DFT results

Compound, Case, Method, Remark, Standard Gibbs energy change at 25 °C [kJ/mol]
"aqueous conversion of [Hg(NH3)3(H2O)2]²⁺ (trigonal bipyramidal, singlet) to [Hg(NH3)3]²⁺ (T-shaped, singlet)", balanced by liquid water, LC-ωPBE-D3(BJ)/SMD//B3LYP-D4 with no outer waters, not checked against measurements, -10.6
"aqueous conversion of [Ga(NH3)2(OH)(H2O)3]²⁺ (octahedral, singlet) to [Ga(NH3)2(OH)(H2O)2]²⁺ (trigonal bipyramidal, singlet)", balanced by liquid water, ωB97M-V/SMD//B3LYP-D4 with no outer waters, not checked against measurements, 2.0
"aqueous conversion of [Zn(CH4N2S)(H2O)5]²⁺ (octahedral, singlet, ligand bound by 1 S) to [Zn(CH4N2S)(H2O)4]²⁺ (trigonal bipyramidal, singlet, ligand bound by 1 S)", "balanced by liquid water; ligand, in any protonation state: thiourea", r2SCAN-D4/SMD//B3LYP-D4 with no outer waters, not checked against measurements, 3.0
"aqueous conversion of [InCl(OH)(H2O)4]⁺ (octahedral, singlet) to [InCl(OH)(H2O)5]⁺ (pentagonal bipyramidal, singlet)", balanced by liquid water, LC-ωPBE-D3(BJ)/SMD//B3LYP-D4 with no outer waters, not checked against measurements, 18.9
"aqueous conversion of [Zr(NO3)(OH)3(H2O)2] (distorted octahedral, singlet, ligand bound by 1 O) to [Zr(NO3)(OH)3(H2O)3] (capped octahedral, singlet, ligand bound by 1 O)", "balanced by liquid water; ligand, in any protonation state: nitrate", ωB97M-V/SMD//B3LYP-D4 with no outer waters, not checked against measurements, 22.0
"the aqueous conversion of [La(OH)4(H2O)]⁻ (distorted trigonal bipyramidal, singlet) to [La(OH)4]⁻ (tetrahedral, singlet)", balanced by liquid water, r2SCAN-D4/SMD//B3LYP-D4 with no outer waters, not checked against measurements, 1.3
"aqueous conversion of [Ru(SO4)(OH)(H2O)4] (octahedral, doublet, ligand bound by 1 sulfuryl O) to [Ru(SO4)(OH)(H2O)3] (octahedral, doublet, ligand bound by 2 sulfuryl O)", "balanced by liquid water; ligand, in any protonation state: sulfate", PBE0-D3(BJ)/SMD//B3LYP-D4 with no outer waters, not checked against measurements, 13.8
"aqueous conversion of [Pb(NH3)(H2O)5]²⁺ (distorted pentagonal pyramidal, singlet) to [Pb(NH3)(H2O)3]²⁺ (seesaw, singlet)", balanced by liquid water, r2SCAN-D4/SMD//B3LYP-D4 with no outer waters, not checked against measurements, -4.3
"aqueous conversion of [YF(H2O)7]²⁺ (dodecahedral, singlet) to [YF(H2O)8]²⁺ (capped square antiprismatic, singlet)", balanced by liquid water, PBE0-D3(BJ)/SMD//B3LYP-D4 with no outer waters, not checked against measurements, 17.9
"aqueous conversion of [Zr(CO3)(OH)2(H2O)3] (pentagonal bipyramidal, singlet, ligand bound by 2 O) to [Zr(HCO3)(OH)3(H2O)2] (octahedral, singlet, ligand bound by 1 O, protonated at O)", "balanced by liquid water; ligand, in any protonation state: carbonate", ωB97M-V/SMD//B3LYP-D4 with 12 explicit outer waters and a learned potential's vibrations, not checked against measurements; unsure by about 10 kJ/mol, 43.0
"aqueous conversion of [In(C3H4N2)(OH)(H2O)4]²⁺ (octahedral, singlet, ligand bound by 1 ring N, protonated at ring N) to [In(C3H4N2)(OH)(H2O)5]²⁺ (pentagonal bipyramidal, singlet, ligand bound by 1 ring N, protonated at ring N)", "balanced by liquid water; ligand, in any protonation state: imidazole", ωB97M-V/SMD//B3LYP-D4 with 12 explicit outer waters and a learned potential's vibrations, not checked against measurements; unsure by about 10 kJ/mol, 16.0
"aqueous conversion of [Cu(C6H15NO3)(H2O)]⁺ (roughly tetrahedral, singlet, ligand bound by 2 alcohol OH and 1 amine N, protonated at alcohol O and coordinated alcohol O ×2) to [Cu(C6H15NO3)(H2O)2]⁺ (tetrahedral, singlet, ligand bound by 1 alcohol OH and 1 amine N, protonated at alcohol O ×2 and coordinated alcohol O)", "balanced by liquid water; ligand, in any protonation state: triethanolamine", LC-ωPBE-D3(BJ)/SMD//B3LYP-D4 with no outer waters, not checked against measurements, 28.1
"aqueous conversion of [TiOF2(OH)2]²⁻ (square pyramidal, singlet) to [TiF2(OH)4]²⁻ (octahedral, singlet)", balanced by liquid water, ωB97M-V/SMD//B3LYP-D4 with 12 explicit outer waters and a learned potential's vibrations, not checked against measurements; unsure by about 10 kJ/mol, 16.0
"aqueous conversion of [Ba(C2H3O2)(H2O)7]⁺ (distorted dodecahedral, singlet, ligand bound by 1 carboxyl O) to [Ba(C2H3O2)(H2O)8]⁺ (capped square antiprismatic, singlet, ligand bound by 1 carboxyl O)", "balanced by liquid water; ligand, in any protonation state: acetate", ωB97M-V/SMD//B3LYP-D4 with no outer waters, not checked against measurements, 10.1
"aqueous conversion of [Pb(C6H4O2)(H2O)2] (seesaw, singlet, ligand bound by 2 phenolic O) to [Pb(C6H4O2)(H2O)] (trigonal pyramidal, singlet, ligand bound by 2 phenolic O)", "balanced by liquid water; ligand, in any protonation state: catecholate", ωB97M-V/SMD//B3LYP-D4 with 12 explicit outer waters and a learned potential's vibrations, not checked against measurements; unsure by about 10 kJ/mol, 6.0
"aqueous conversion of [Ce(OH)(H2O)7]²⁺ (dodecahedral, doublet) to [Ce(OH)(H2O)5]²⁺ (octahedral, doublet)", balanced by liquid water, PBE0-D3(BJ)/SMD//B3LYP-D4 with no outer waters, not checked against measurements, 0.7
"aqueous conversion of [Zn(CH4N2S)(H2O)5]²⁺ (octahedral, singlet, ligand bound by 1 S) to [Zn(CH4N2S)(H2O)3]²⁺ (tetrahedral, singlet, ligand bound by 1 S)", "balanced by liquid water; ligand, in any protonation state: thiourea", ωB97M-V/SMD//B3LYP-D4 with no outer waters, not checked against measurements, 10.4
"the aqueous conversion of [Ni(C6H6O7)(H2O)3] (octahedral, triplet, ligand bound by 1 alcohol OH and 2 carboxyl O, protonated at carboxyl O and coordinated alcohol O) to [Ni(C6H6O7)(H2O)4] (octahedral, triplet, ligand bound by 1 alcohol OH and 1 carboxyl O, protonated at carboxyl O and coordinated alcohol O)", "balanced by liquid water; ligand, in any protonation state: citrate", ωB97M-V/SMD//B3LYP-D4 with no outer waters, not checked against measurements, 19.8
"the aqueous conversion of [SnCl(OH)3(H2O)2] (distorted octahedral, singlet) to [SnCl(OH)3(H2O)] (trigonal bipyramidal, singlet)", balanced by liquid water, PBE0-D3(BJ)/SMD//B3LYP-D4 with no outer waters, not checked against measurements, -0.6
"aqueous conversion of [MoO2(C4H4O6)(OH)(H2O)]⁻ (distorted octahedral, singlet, ligand bound by 1 alcohol O and 1 carboxyl O, protonated at alcohol O and carboxyl O) to [MoO2(C4H4O6)(OH)]⁻ (octahedral, singlet, ligand bound by 1 alcohol O and 2 carboxyl O, protonated at alcohol O and carboxyl O)", "balanced by liquid water; ligand, in any protonation state: L-tartrate", LC-ωPBE-D3(BJ)/SMD//B3LYP-D4 with no outer waters, not checked against measurements, -6.5
"aqueous conversion of [B(H2PO4)(OH)2] (trigonal planar, singlet, ligand bound by 1 phosphoryl O, protonated at phosphoryl O ×2) to [B(H2PO4)(OH)2(H2O)] (tetrahedral, singlet, ligand bound by 1 phosphoryl O, protonated at phosphoryl O ×2)", "balanced by liquid water; ligand, in any protonation state: phosphate", ωB97M-V/SMD//B3LYP-D4 with no outer waters, not checked against measurements, 24.2
"aqueous conversion of [Ga(C3H5NO2S)(H2O)3]⁺ (octahedral, singlet, ligand bound by 1 amine N, 1 carboxyl O and 1 thiol S) to [Ga(C3H6NO2S)(OH)(H2O)2]⁺ (trigonal bipyramidal, singlet, ligand bound by 1 carboxyl O and 1 thiol S, protonated at amine N)", "balanced by liquid water; ligand, in any protonation state: L-cysteinate", ωB97M-V/SMD//B3LYP-D4 with no outer waters, not checked against measurements, 9.1
"aqueous conversion of [LaF(OH)(H2O)6]⁺ (distorted dodecahedral, singlet) to [LaF(OH)(H2O)2]⁺ (tetrahedral, singlet)", balanced by liquid water, r2SCAN-D4/SMD//B3LYP-D4 with no outer waters, not checked against measurements, 4.1
"aqueous conversion of [Ge(C2H3O2)(C2H4O2)(OH)3] (trigonal bipyramidal, singlet, ligand bound by 2 carboxyl O, protonated at carboxyl O) to [Ge(C2H3O2)2(OH)2(H2O)2] (octahedral, singlet, ligand bound by 2 carboxyl O)", "balanced by liquid water; ligand, in any protonation state: acetate", LC-ωPBE-D3(BJ)/SMD//B3LYP-D4 with no outer waters, not checked against measurements, 33.1